Q: What does r2SCAN+rVV10 give for CrMnAsF in Pmmn?
A: The atomic volume is 14.8 Å^3/atom.

Q: What does r2SCAN+rVV10 give for HgBeO2 in P21?
A: The E_f is -1.61 eV per atom.

Q: What does r²SCAN give for BiSbS in C2/m?
A: The calculated density is 6.86 g/cc, the decomposition energy (negative if stable) is 24 meV per atom, the cohesion energy is 2.81 eV per atom and the DOS(EF) is 0.11 per eV per atom.

Task: estimate the r²SCAN result for Nd2CuRhO6 in P21/c (remark: 4f moments left out).
Answer: net magnetization 0.20 μB per atom